Simulation summary

crystal; system; theory; result
gaseous ZnCp; name: (cyclopentadienyl)zinc; ωB97M-V without VV10//ωB97X-D3(BJ); permanent dipole moment 0.27 D
gaseous CuCl; -; ωB97X-D3(BJ); total dipole moment 5.57 D
gaseous PtCl3; -; PBE0-D3(BJ); "dipole moment μ 0.15 D; energy of the highest occupied molecular orbital -8.11 eV; calculated HOMO-LUMO energy gap 2.56 eV; vibrational zero-point energy 8.8 kJ/mol; entropy at 298 K and standard pressure 353 J/(mol K); harmonic wavenumber of the strongest infrared band 408 cm^-1"
Sr–Cs pair (neutral atoms, isolated); μ < 0 if Cs is δ−, lowest-energy electronic solution found; scalar-relativistic r2SCAN; "dipole moment at R = 0.8 Å 0.64 D; dipole moment at R = 0.9 Å 1.22 D; dipole moment at R = 1 Å 1.90 D; dipole moment at R = 1.1 Å 1.93 D; dipole moment at R = 1.2 Å 1.10 D; dipole moment at R = 1.3 Å 0.50 D"
gaseous Al(C2H5)2(CH3O); -; ωB97X-D3(BJ); total dipole moment 1.10 D
gaseous AlMe2(GeH3); -; PBE0-D3(BJ); "dipole moment μ 1.58 D; energy of the highest occupied molecular orbital -7.12 eV; calculated HOMO-LUMO energy gap 5.81 eV; vibrational zero-point energy 245.1 kJ/mol; entropy at 298 K and standard pressure 411 J/(mol K); harmonic wavenumber of the strongest infrared band 2107 cm^-1"
gaseous Mo(CO)3(PMe3); name: tricarbonyl(trimethylphosphine)molybdenum; ωB97M-V without VV10//ωB97X-D3(BJ); permanent dipole moment 7.34 D
gaseous Ta((CH3)3CN)(N(CH3)2)2(SiH3); -; ωB97X-D3(BJ); total dipole moment 3.64 D
Mg–Hf pair (neutral atoms, isolated); μ < 0 if Hf is δ−, lowest-energy electronic solution found; scalar-relativistic r2SCAN; "dipole moment at R = 1.2 Å 1.84 D; dipole moment at R = 1.3 Å 1.86 D; dipole moment at R = 1.4 Å 1.18 D; dipole moment at R = 1.5 Å 1.47 D; dipole moment at R = 1.6 Å 1.41 D; dipole moment at R = 1.8 Å 1.38 D"
an isolated pair of neutral Mn and Te atoms; lowest electronic state found, positive if the Te end is positive; scalar-relativistic r2SCAN; "dipole moment at R = 1.3 Å -0.10 D; dipole moment at R = 1.4 Å -0.81 D; dipole moment at R = 1.5 Å -1.77 D; dipole moment at R = 1.6 Å -2.29 D; dipole moment at R = 1.8 Å -3.12 D; dipole moment at R = 2 Å -3.91 D"
gaseous SnH3(iBu); -; PBE0-D3(BJ); "dipole moment μ 1.04 D; energy of the highest occupied molecular orbital -7.80 eV; calculated HOMO-LUMO energy gap 7.54 eV; vibrational zero-point energy 371.3 kJ/mol; entropy at 298 K and standard pressure 384 J/(mol K); harmonic wavenumber of the strongest infrared band 1923 cm^-1"
gaseous CHClI2; name: chlorodiiodomethane; ωB97M-V without VV10//ωB97X-D3(BJ); permanent dipole moment 0.79 D
gaseous Pt(mmp)2; mmp: 1-methoxy-2-methyl-2-propoxo; PBE0-D3(BJ); "dipole moment μ 0.01 D; energy of the highest occupied molecular orbital -4.92 eV; calculated HOMO-LUMO energy gap 4.65 eV; vibrational zero-point energy 839.9 kJ/mol; entropy at 298 K and standard pressure 564 J/(mol K); harmonic wavenumber of the strongest infrared band 986 cm^-1"
gaseous TiOBr; name: bromooxotitanium; ωB97M-V without VV10//ωB97X-D3(BJ); permanent dipole moment 4.23 D
gaseous LaCl3(OMe2); -; PBE0-D3(BJ); "dipole moment μ 4.73 D; energy of the highest occupied molecular orbital -8.43 eV; calculated HOMO-LUMO energy gap 7.21 eV; vibrational zero-point energy 221.1 kJ/mol; entropy at 298 K and standard pressure 477 J/(mol K); harmonic wavenumber of the strongest infrared band 309 cm^-1"
gaseous InCpMe; name: (cyclopentadienyl)(methyl)indium; ωB97M-V without VV10//ωB97X-D3(BJ); permanent dipole moment 0.96 D
gaseous [BMe3]2; -; PBE0-D3(BJ); "dipole moment μ 0.00 D; energy of the highest occupied molecular orbital -8.50 eV; calculated HOMO-LUMO energy gap 7.91 eV; vibrational zero-point energy 593.7 kJ/mol; entropy at 298 K and standard pressure 510 J/(mol K); harmonic wavenumber of the strongest infrared band 1325 cm^-1"
gaseous Ru(SiH3)(acac)(CO)2; acac: acetylacetonate; ωB97X-D3(BJ); total dipole moment 3.97 D
gaseous SiCl4(NCMe); NCMe: acetonitrile; PBE0-D3(BJ); "dipole moment μ 3.49 D; energy of the highest occupied molecular orbital -9.41 eV; calculated HOMO-LUMO energy gap 8.56 eV; vibrational zero-point energy 139.9 kJ/mol; entropy at 298 K and standard pressure 471 J/(mol K); harmonic wavenumber of the strongest infrared band 611 cm^-1"
gaseous LiMe; -; PBE0-D3(BJ); "dipole moment μ 5.66 D; energy of the highest occupied molecular orbital -5.03 eV; calculated HOMO-LUMO energy gap 3.95 eV; vibrational zero-point energy 87.2 kJ/mol; entropy at 298 K and standard pressure 226 J/(mol K); harmonic wavenumber of the strongest infrared band 434 cm^-1"
gaseous tBuNHNH2; name: tert-butylhydrazine; ωB97M-V without VV10//ωB97X-D3(BJ); "permanent dipole moment 1.59 D; static isotropic electronic polarizability α_iso 10.6 Å3"
gaseous Ga(acac)3; name: tris(acetylacetonato)gallium; ωB97M-V without VV10//ωB97X-D3(BJ); permanent dipole moment 0.11 D
gaseous Ag(hfac)(SMe2); hfac: hexafluoroacetylacetonato; PBE0-D3(BJ); "dipole moment μ 6.98 D; energy of the highest occupied molecular orbital -6.89 eV; calculated HOMO-LUMO energy gap 4.99 eV; vibrational zero-point energy 378.1 kJ/mol; entropy at 298 K and standard pressure 615 J/(mol K); harmonic wavenumber of the strongest infrared band 1723 cm^-1"
gaseous Si(CH2Ph)(OMe)3; name: (benzyl)trimethoxysilane; ωB97M-V without VV10//ωB97X-D3(BJ); permanent dipole moment 1.16 D
an isolated pair of neutral H and Kr atoms; lowest electronic state found, positive if the Kr end is positive; scalar-relativistic r2SCAN; "dipole moment at R = 0.25 Å 1.10 D; dipole moment at R = 0.3 Å 1.22 D; dipole moment at R = 0.35 Å 1.44 D; dipole moment at R = 0.4 Å 1.74 D; dipole moment at R = 0.45 Å 2.09 D; dipole moment at R = 0.5 Å 2.40 D"
gaseous Al(N(CH3)2)(C2H5)2; -; PBE0-D3(BJ); "total dipole moment 0.25 D; HOMO level -6.14 eV; calculated HOMO–LUMO energy gap 5.81 eV; E_ZPE 555.7 kJ/mol; entropy S°(T) at T = 298 K 465 J/(mol K)"
gaseous Sn(dmp)2; dmp: 3-dimethylaminopropyl; PBE0-D3(BJ); "dipole moment μ 0.72 D; energy of the highest occupied molecular orbital -4.66 eV; calculated HOMO-LUMO energy gap 4.45 eV; vibrational zero-point energy 880.6 kJ/mol; entropy at 298 K and standard pressure 541 J/(mol K); harmonic wavenumber of the strongest infrared band 2983 cm^-1"
Mo–Cd pair (neutral atoms, isolated); μ < 0 if Cd is δ−, lowest-energy electronic solution found; scalar-relativistic r2SCAN; "dipole moment at R = 0.8 Å -3.52 D; dipole moment at R = 0.9 Å -3.91 D; dipole moment at R = 1 Å -4.39 D; dipole moment at R = 1.1 Å -4.76 D; dipole moment at R = 1.2 Å -4.84 D; dipole moment at R = 1.3 Å -4.45 D"
an isolated pair of neutral Nb and Lu atoms; lowest electronic state found, positive if the Lu end is positive; scalar-relativistic r2SCAN; "dipole moment at R = 0.8 Å -1.10 D; dipole moment at R = 0.9 Å 0.12 D; dipole moment at R = 1 Å -0.27 D; dipole moment at R = 1.1 Å -0.40 D; dipole moment at R = 1.2 Å -0.32 D; dipole moment at R = 1.3 Å -0.25 D"
gaseous SeMe; name: methylselenium; ωB97M-V without VV10//ωB97X-D3(BJ); permanent dipole moment 1.43 D
Br–Sb pair (neutral atoms, isolated); μ < 0 if Sb is δ−, lowest-energy electronic solution found; scalar-relativistic r2SCAN; "dipole moment at R = 0.7 Å -3.30 D; dipole moment at R = 0.8 Å -2.82 D; dipole moment at R = 0.9 Å -2.42 D; dipole moment at R = 1 Å -2.32 D; dipole moment at R = 1.1 Å -2.40 D; dipole moment at R = 1.2 Å -2.52 D"
gaseous SiFI3; -; PBE0-D3(BJ); "total dipole moment 0.90 D; HOMO level -7.80 eV; calculated HOMO–LUMO energy gap 5.58 eV; E_ZPE 16.0 kJ/mol; entropy S°(T) at T = 298 K 388 J/(mol K)"